Sb2O3 (Pccn), (001) surface, 8.1 Å film
functional: r2SCAN
computed minimum direct energy gap: 2.473 eV
measured: bulk Sb2O3 (orthorhombic, Pccn): optical gap = 3.3 eV

luzonite (Cu$_3$AsS$_4$), point defect N$_{\mathrm{S}}$, 1 in 16
functional: r2SCAN
a: 5.206 Å
unit cell dimension c: 10.38 Å
average of the 4 shortest interatomic distances from the doping site: 1.930 Å
change in average atomic volume: -3.008 %